1. (101) surface of α-cristobalite SiO2 with 4.9 Q³ silanols/nm², band of the Si-O stretch of OH bonded to Si (mixed with the motion of the slab's own bonds; the higher in wavenumber of 2 such; 2 modes per cell) at the reacting site after the step O-H* + Mo(NtBu)2(NMe2)2 → O-Mo(NtBu)2(NMe2)* + HNMe2, in-plane cell area of 1.6 nm²: r²SCAN+rVV10 (remark: not checked against measurements; the product may have lower forms) surface-normal component of the infrared intensity per cell 80 km/mol